Calculated properties

Within the study of a molecule's splitting in DFT (r²SCAN, on a path from the gas that only a learned potential relaxed), a (001)-oriented surface of TaNb$_2$W$_2$ (I4/mmm) (remark: on (001)) is found to have an E$_a$(H$_2$(g) dissociative adsorption, r2SCAN) of 0 eV.
Within r²SCAN, a (31$\bar{2}$)-oriented surface of ordered Zr$_{0.8}$Ti$_{0.2}$N (C2/m) (remark: on (31−2), next to Zr) is found to have an E$_a$(H$_2$(g) dissociative adsorption, r2SCAN) of 0.37 eV, a r2SCAN H$_2$* dissociation barrier of 0.51 eV, a DFT-r2SCAN transition-state energy for bond cleavage in H$_2$ of 0.37 eV and a r²SCAN co-adsorption energy of adjacent H$_2$ fragments of -0.35 eV.
A (11$\bar{2}$1)-oriented surface of MgCdGe (P$\bar{6}$2m) was studied in r²SCAN (remark: on the MgGe side of (11−21), next to Cd, Ge and Mg), where its E$_a$(H$_2$(g) dissociative adsorption, r2SCAN) equals 0.645 eV, its r2SCAN H$_2$* dissociation barrier equals 0.71 eV, its DFT-r2SCAN transition-state energy for bond cleavage in H$_2$ equals 0.65 eV and its r²SCAN co-adsorption energy of adjacent H$_2$ fragments equals -0.09 eV.
Within r²SCAN, the (010) surface of Cu2HgGeTeS3 (Cm) (remark: on (010), nearest to Hg and S) is found to have an E$_a$(H$_2$(g) dissociative adsorption, r2SCAN) of 0.87 eV and a DFT-r2SCAN transition-state energy for bond cleavage in H$_2$ of 0.87 eV.
Within r²SCAN, a (10$\bar{1}$1)-oriented surface of Ca$_2$Pd$_5$Au$_{12}$ (R$\bar{3}$m) (remark: on (10−11), with the saddle 0.12 eV below the gas) is found to have an E$_a$(H$_2$(g) dissociative adsorption, r2SCAN) of 0 eV.
The (11-20) surface of HgZnSe2 (R3m) was studied in r²SCAN (remark: on (11−20), nearest to Hg and Se), where its E$_a$(H$_2$(g) dissociative adsorption, r2SCAN) equals 1.022 eV, its r²SCAN co-adsorption energy of adjacent H$_2$ fragments equals 0.44 eV and its DFT-r2SCAN transition-state energy for bond cleavage in H$_2$ equals 1.02 eV.
A (0001)-oriented surface of CaSn$_2$As$_2$ (R$\bar{3}$m) was studied in r²SCAN (remark: on (0001), next to Sn), where its E$_a$(H$_2$(g) dissociative adsorption, r2SCAN) equals 1.628 eV, its r²SCAN co-adsorption energy of adjacent H$_2$ fragments equals 1.10 eV and its DFT-r2SCAN transition-state energy for bond cleavage in H$_2$ equals 1.63 eV.
Within r²SCAN, a (100)-oriented surface of sulfur(IV) oxide (Aea2) (remark: on (100), next to O and S) is found to have an E$_a$(H$_2$(g) dissociative adsorption, r2SCAN) of 1.088 eV, a r²SCAN co-adsorption energy of adjacent H$_2$ fragments of -0.30 eV and a DFT-r2SCAN transition-state energy for bond cleavage in H$_2$ of 1.09 eV.
A (001)-oriented surface of Sr$_2$Ta$_5$O$_9$ (P4/mmm) was studied in r²SCAN (remark: on the Sr side of (001), nearest to Sr), where its E$_a$(H$_2$(g) dissociative adsorption, r2SCAN) equals 0.091 eV and its DFT-r2SCAN transition-state energy for bond cleavage in H$_2$ equals 0.09 eV.
Within r²SCAN, the (010) surface of monoclinic Cu2GeS3 (Cc) (remark: on (010), next to Ge and S) is found to have an E$_a$(H$_2$(g) dissociative adsorption, r2SCAN) of 0.937 eV, a r²SCAN co-adsorption energy of adjacent H$_2$ fragments of -0.34 eV and a DFT-r2SCAN transition-state energy for bond cleavage in H$_2$ of 0.94 eV.
A (110)-oriented surface of MnGa$_4$ (Im$\bar{3}$m) was studied in r²SCAN (remark: on (110), nearest to Mn), where its E$_a$(H$_2$(g) dissociative adsorption, r2SCAN) equals 0.252 eV and its DFT-r2SCAN transition-state energy for bond cleavage in H$_2$ equals 0.25 eV.
Within r²SCAN, a (0001)-oriented surface of Co$_4$Al$_5$Si (P3m1) (remark: on the first side of (0001), nearest to Al) is found to have an E$_a$(H$_2$(g) dissociative adsorption, r2SCAN) of 0.39 eV and a DFT-r2SCAN transition-state energy for bond cleavage in H$_2$ of 0.39 eV.
Within r²SCAN, a (0001)-oriented surface of Sc$_2$MgN (P6$_3$/mmc) (remark: on the Sc side of (0001), nearest to Sc) is found to have an E$_a$(H$_2$(g) dissociative adsorption, r2SCAN) of 0.092 eV, a r²SCAN co-adsorption energy of adjacent H$_2$ fragments of -2.94 eV and a DFT-r2SCAN transition-state energy for bond cleavage in H$_2$ of 0.09 eV.
A (112)-oriented surface of BaMg$_2$GaSi (I4mm) was studied in r²SCAN (remark: on the Si side of (112), next to Ba and Mg), where its E$_a$(H$_2$(g) dissociative adsorption, r2SCAN) equals 0.261 eV, its r2SCAN H$_2$* dissociation barrier equals 0.34 eV and its DFT-r2SCAN transition-state energy for bond cleavage in H$_2$ equals 0.26 eV.
Within r²SCAN, a (211)-oriented surface of Sr$_5$Cu$_2$O$_8$ (I4/mmm) (remark: on (211), next to O and Sr) is found to have an E$_a$(H$_2$(g) dissociative adsorption, r2SCAN) of 0.137 eV, a r2SCAN H$_2$* dissociation barrier of 0.27 eV, a DFT-r2SCAN transition-state energy for bond cleavage in H$_2$ of 0.14 eV and a r²SCAN co-adsorption energy of adjacent H$_2$ fragments of -0.07 eV.
Within r²SCAN, the (01-15) surface of UCo3 (R-3m) (remark: on the Co side of (01−15), with the saddle 0.34 eV below the gas) is found to have an E$_a$(H$_2$(g) dissociative adsorption, r2SCAN) of 0 eV.